DFT-r2SCAN run on LiTl2AlF6 (space group Fm-3m) finished: distance to the next valence band = 0.00 eV
DFT-r2SCAN run on Mg2AsN3 (space group Cmc2_1) finished: distance to the next valence band = 0.00 eV
r2SCAN+rVV10 run on Cs3RbAg2P2 (space group Pm) finished: distance to the next valence band = 0.45 eV
r2SCAN+rVV10 run on ordered CaSe0.75S0.25 (space group P4/mmm) finished: distance to the next valence band = 0.00 eV
DFT-r2SCAN run on BiInGa2S6 (space group C2/c) finished: distance to the next valence band = 0.20 eV
r2SCAN+rVV10 run on Cs3Bi3SnS8 (space group R-3m) finished: distance to the next valence band = 0.00 eV
r2SCAN+rVV10 run on ordered Ba0.5Sr0.5Te2 (space group P4/nbm) finished: distance to the next valence band = 0.27 eV
DFT-r2SCAN run on Mg8ZnN6 (space group P63/mcm) finished: distance to the next valence band = 0.00 eV
r2SCAN+rVV10 run on CaGeTe2 (space group R-3m) finished: distance to the next valence band = 0.44 eV
DFT-r2SCAN run on AlRhO3 (space group P6_3/mmc) finished: distance to the next valence band = 0.00 eV
DFT-r2SCAN run on Ag2CdF4 (space group Cmmm) finished: distance to the next valence band = 0.04 eV
DFT-r2SCAN run on Pr2Cu2O2TeSe (space group P4mm) finished: distance to the next valence band = 0.00 eV
DFT-r2SCAN run on CaTi2O5 (space group Cmcm) finished: distance to the next valence band = 0.37 eV
DFT-r2SCAN run on CaPbCdO2Cl2 (space group Cm) finished: distance to the next valence band = 0.69 eV
r2SCAN+rVV10 run on Sr6S5 (space group C2/m) finished: distance to the next valence band = 2.98 eV
DFT-r2SCAN run on Tl2Pd3(P2O7)2 (space group Imma) finished: distance to the next valence band = 0.00 eV
r2SCAN+rVV10 run on C14H8Cl2N2O (space group P-1) finished: distance to the next valence band = 0.00 eV
DFT-r2SCAN run on ZnTiTeO6 (space group P-31c) finished: distance to the next valence band = 0.00 eV
r2SCAN+rVV10 run on NaInAl2Br8 (space group P-3m1) finished: distance to the next valence band = 0.71 eV
r2SCAN+rVV10 run on C12H19Cl2N3OPd (space group P-1) finished: distance to the next valence band = 0.00 eV
r2SCAN+rVV10 run on CsCu2Cl3 (space group Cmcm) finished: distance to the next valence band = 0.03 eV
DFT-r2SCAN run on Zn2SiO4 (space group Pbca) finished: distance to the next valence band = 0.00 eV
r2SCAN+rVV10 run on C9H24Ga2N2 (space group P2/c) finished: distance to the next valence band = 0.00 eV
r2SCAN+rVV10 run on C10H12N4O5S (space group P1) finished: distance to the next valence band = 0.75 eV
DFT-r2SCAN run on Ba3Y2O5Cl2 (space group I4/mmm) finished: distance to the next valence band = 0.00 eV
r2SCAN+rVV10 run on AcSeS (space group P2_1/c) finished: distance to the next valence band = 0.00 eV
r2SCAN+rVV10 run on P2H (space group C2/m) finished: distance to the next valence band = 1.75 eV
r2SCAN+rVV10 run on Ba2P7I (space group P21/m) finished: distance to the next valence band = 0.04 eV
r2SCAN+rVV10 run on Rb2LiTlTe2 (space group Ibam) finished: distance to the next valence band = 0.00 eV
DFT-r2SCAN run on PrC6N9 (space group Cmcm) finished: distance to the next valence band = 0.00 eV
DFT-r2SCAN run on Be2SnGeAs4 (space group I-4) finished: distance to the next valence band = 0.00 eV
r2SCAN+rVV10 run on Cs2Cu2Te3 (space group P-1) finished: distance to the next valence band = 0.14 eV